{"formula": "HgTl2PbBr4", "sg": "C2/m", "case": "-1% biaxial strain in the (100) plane", "xc": "WC", "mean electron effective mass [electron masses]": 0.30}
{"formula": "trigonal MgCePd2P2", "sg": "P-3m1, trigonal", "xc": "N12", "formation energy [eV per atom]": -1.02}
{"formula": "hexagonal IrCo5", "sg": "P-62m, hexagonal", "xc": "optB88-vdW+SOC", "density of states within about 0.2 eV of the Fermi level [states/eV per atom]": 1.310, "largest spin moment on one atom [μB]": 1.575, "largest orbital moment on one atom, in size [μB]": 0.092}
{"formula": "orthorhombic TaTi2C", "sg": "Cmmm, orthorhombic", "xc": "PBEsol+DMFT", "largest lasting moment of a d shell in the paramagnet [μB]": 0.100, "largest instantaneous moment of a d shell [μB]": 1.583, "mass enhancement of the quasiparticles": 1.108}
{"formula": "tetragonal Cr5Ir", "sg": "P4/mmm, tetragonal", "case": "(100) plane strained biaxially by -1%", "xc": "GAM", "remark": "doubtful: the run may have ended in a false, metastable or unconverged electronic or spin state", "net magnetic moment [μB per atom]": 0.42}
{"formula": "orthorhombic La2Li2HfZrPt4", "sg": "C222, orthorhombic", "xc": "SevenNet-0 (machine-learned potential)", "lowest optical phonon at the zone centre (negative if imaginary) [cm⁻¹]": 30.18}
{"formula": "ZnSn2O5", "sg": "C2/c", "case": "on the lattice of ZnGe2O5", "xc": "DFT-HSE06", "calculated band gap [eV]": 3.38}
{"formula": "tetragonal manganese distannide (MnSn2)", "sg": "I4/mcm, tetragonal", "xc": "DFT (LDA)", "net magnetic moment [μB per atom]": 0.60}
{"formula": "hexagonal iron disilicide (FeSi2)", "sg": "P6/mmm, hexagonal", "xc": "optB88-vdW", "density of states within about 0.2 eV of the Fermi level [states/eV per atom]": 0.571, "mean Fermi velocity [10⁵ m/s]": 4.876, "spin polarisation near the Fermi level [%]": -25.81, "largest spin moment on one atom [μB]": 2.300}
{"formula": "orthorhombic carbon ditelluride (CTe2)", "sg": "Pbcn, orthorhombic", "xc": "HSE06+D3", "calculated band gap [eV]": 1.58}
{"formula": "Sr5Ga5Pb", "sg": "P-6m2", "xc": "DFT-r2SCAN", "density of states within about 0.4 eV of the Fermi level [states/eV per atom]": 0.339}
{"formula": "orthorhombic YCo3Si2", "sg": "Imma, orthorhombic", "xc": "DFT-PBE", "volume [Å³ per atom]": 13.6}
{"formula": "monoclinic CrCu5", "sg": "C2/m, monoclinic", "xc": "PBEsol+SOC", "calculated band gap [eV]": 0.00}
{"formula": "monoclinic SnPtS4", "sg": "C2/m, monoclinic", "xc": "r2SCAN+rVV10", "bulk modulus [GPa]": 46}
{"formula": "CrFe5Pd", "sg": "R3m", "xc": "DFT-PBEsol", "density [g/cm³]": 9.200, "mean distance to the nearest neighbour [Å]": 2.452, "lattice constant a [Å]": 2.519, "lattice constant c [Å]": 43.14, "mean distance from the Pd site to its 12 nearest neighbours [Å]": 2.587}
{"formula": "Pb5ZnSTe5", "sg": "P3m1", "xc": "r2SCAN-L", "hole mass (harmonic mean over directions) [m_e]": 1.175}
{"formula": "rhombohedral Ga2Al2P3Sb", "sg": "R3m, rhombohedral", "xc": "MS-B86bl", "hole mass (harmonic mean over directions) [m_e]": 0.271}
{"formula": "rhombohedral Ni2CoTaO6", "sg": "R3, rhombohedral", "xc": "DFT-HSE06", "largest spin moment on one atom [μB]": 3.133}
{"formula": "trigonal Ge2Ga2S5", "sg": "P-3m1, trigonal", "case": "(0001) plane strained biaxially by -3.6%", "xc": "DFT (LDA)", "volume [Å³ per atom]": 17.5}
{"formula": "cubic ZrTiCo2", "sg": "Fm-3m, cubic", "xc": "PET-OMat-S (machine-learned potential)", "lowest optical phonon at the zone centre (negative if imaginary) [cm⁻¹]": 149.8}
{"formula": "tetragonal BaPtSi3", "sg": "I4mm, tetragonal", "xc": "DFT-PBEsol", "lowest optical phonon at the zone centre (negative if imaginary) [cm⁻¹]": 117.2}
{"formula": "rhombohedral Ti2Cr2C3N", "sg": "R-3m, rhombohedral", "xc": "DFT-PBEsol", "density of states within about 0.2 eV of the Fermi level [states/eV per atom]": 0.446, "shear modulus (Hill average) [GPa]": 189.6, "Young's modulus (Hill average) [GPa]": 474.1, "elastic constant C11 [GPa]": 573.4, "elastic constant C12 [GPa]": 187.6, "elastic constant C13 [GPa]": 190.8}
{"formula": "CrIr2Ni", "sg": "I-4m2", "xc": "SevenNet-l3i5 (machine-learned potential)", "volume [Å³ per atom]": 13.0}
{"formula": "monoclinic ZrNbSe3Te", "sg": "Pm, monoclinic", "xc": "MS-PBEl", "density of states within about 0.4 eV of the Fermi level [states/eV per atom]": 0.491}